Calculated properties

AlGa<sub>2</sub>In<sub>2</sub>Sb<sub>5</sub> [C2, No. 5], Pb<sub>Ga</sub> center (site 2 of 2), 1/6 substitution / DFT (LDA) (remark: doubtful: it includes the strain energy of another functional's geometry) / ΔE<sub>sub</sub>: 1.0 eV
Ga<sub>3</sub>AsSb<sub>2</sub> [P3m1, No. 156], Ge<sub>Sb</sub> center (site 1 of 2), +3% equibiaxial strain in (0001) ∥ cubic {111}, replacing 1 in every 8 / DFT (LDA) / ΔE<sub>sub</sub>: 0.6 eV
disilicon dinitride oxide (Si<sub>2</sub>N<sub>2</sub>O) [Cmc2<sub>1</sub>, No. 36], S<sub>N</sub> center, 1/12 substitution / SevenNet-l3i5+D3(BJ) (machine-learned potential) / ΔE<sub>sub</sub>: 3.5 eV
In2Te2S [Cm], Si substituting for In (next to 1 S and 3 Te), 1 in 12 / DFT (LDA) (remark: doubtful: it includes the strain energy of another functional's geometry) / ΔE<sub>sub</sub>: 1.2 eV
WSiC2 [R3m], B substituting for Si, 1 in 7 / r2SCAN+SOC (remark: doubtful: it includes the strain energy of another functional's geometry) / ΔE<sub>sub</sub>: 1.3 eV
Zr2CN [P4/mmm], B substituting for N, 1 in 8 / MACE-MPA-0 (machine-learned potential) / ΔE<sub>sub</sub>: 3.0 eV
layered lithium niobite, Cl<sub>O</sub> center, 1/16 substitution / DFT-PBEsol / ΔE<sub>sub</sub>: 5.4 eV
Co<sub>3</sub>Li<sub>4</sub>OF<sub>8</sub> [Cm, No. 8], Fe<sub>Co</sub> center (site 2 of 3), 1/9 substitution / DFT-r2SCAN / ΔE<sub>sub</sub>: -0.3 eV
Pd<sub>3</sub>Na [I4/mmm, No. 139], Pt<sub>Pd</sub> center (site 1 of 2), 1/24 substitution / PET-OMat-S (machine-learned potential) / ΔE<sub>sub</sub>: 0.0 eV
PtSnS<sub>2</sub>Se<sub>2</sub> [Pm, No. 6], P<sub>Se</sub> center (next to 1 Pt and 2 Sn), 1/8 substitution / PBE+D3(BJ) / ΔE<sub>sub</sub>: 1.2 eV
B1 cadmium monoxide, Cl<sub>O</sub> center, 1/16 substitution / PBE+D3(BJ) (remark: doubtful: it includes the strain energy of another functional's geometry) / ΔE<sub>sub</sub>: 1.4 eV
ordered SnS<sub>1.5</sub>Te<sub>0.5</sub> [P3m1, No. 156], As<sub>S</sub> center (site 2 of 3), 1/12 substitution / PBEsol+D3 (remark: doubtful: it includes the strain energy of another functional's geometry) / ΔE<sub>sub</sub>: 1.3 eV
cobalt disilicide (CoSi<sub>2</sub>) [I4/mmm, No. 139], Al<sub>Si</sub> center, -1.2% (001) epitaxial strain, dopant fraction 1/16 / SCAN (remark: doubtful: it includes the strain energy of another functional's geometry) / ΔE<sub>sub</sub>: 0.1 eV
shandite Pb<sub>2</sub>Ni<sub>3</sub>S<sub>2</sub>, In<sub>Pb</sub> center (8-fold site), 1/8 substitution / DFT-r2SCAN / ΔE<sub>sub</sub>: -0.4 eV
TaNbN2 [Cmc21], Hf substituting for Ta, 1 in 8 / DFT-r2SCAN (remark: doubtful) / ΔE<sub>sub</sub>: -0.2 eV
AlInCu<sub>2</sub>O<sub>4</sub> [R-3m, No. 166], Ge<sub>Al</sub> center, 1/4 substitution / DFT-PBEsol / ΔE<sub>sub</sub>: 4.5 eV
cadmium aluminum sulfide (CdAl<sub>2</sub>S<sub>4</sub>) [I4<sub>1</sub>/amd, No. 141], In<sub>Cd</sub> center, 1/4 substitution / DFT (LDA) (remark: doubtful) / ΔE<sub>sub</sub>: 1.2 eV
Nb<sub>5</sub>C<sub>2</sub>N<sub>3</sub> [P-6m2, No. 187], Si<sub>C</sub> center, 1/8 substitution / DFT-PBEsol / ΔE<sub>sub</sub>: 3.0 eV
Mo2SSeTe2 [P3m1, No. 156], Sb_{Mo} center (next to 6 Te), 1/8 substitution / rev-vdW-DF2 / ΔE<sub>sub</sub>: 3.1 eV
ordered Ga<sub>0.75</sub>Al<sub>0.25</sub>As [Pmm2, No. 25], Zn<sub>Ga</sub> center (site 2 of 2), 1/12 substitution / DFT-PBEsol / ΔE<sub>sub</sub>: 0.7 eV
R8 elemental silicon [R-3, No. 148], Sb<sub>Si</sub> center (site 2 of 2), 1/32 substitution / PET-OMat-S (machine-learned potential) / ΔE<sub>sub</sub>: 0.6 eV
W<sub>3</sub>TiC<sub>2</sub>N<sub>2</sub> [P3m1, No. 156], Si<sub>C</sub> center (next to 6 W), 1/8 substitution / DFT-PBEsol / ΔE<sub>sub</sub>: 3.5 eV
Laves phase Bi<sub>2</sub>Cs [Fd-3m, No. 227], Cd<sub>Bi</sub> center, 1/16 substitution / DFT-r2SCAN (remark: doubtful: it includes the strain energy of another functional's geometry) / ΔE<sub>sub</sub>: 0.5 eV
ordered In<sub>0.25</sub>Ga<sub>0.75</sub>Sb [P-43m, No. 215], Sn<sub>Ga</sub> center, 1/12 substitution / PET-MAD-S 1.6 (machine-learned potential) / ΔE<sub>sub</sub>: 0.6 eV